Within r²SCAN+rVV10, Ti2CoCu (space group I4/mmm) is found to have a total magnetic moment per atom of 0.29 Bohr magnetons per atom.
Within DFT-r2SCAN, Na2PtS2 (space group Immm) ([010] axis strained by +1.6%, remaining dimensions unchanged) is found to have a calculated band gap Eg of 0.94 eV.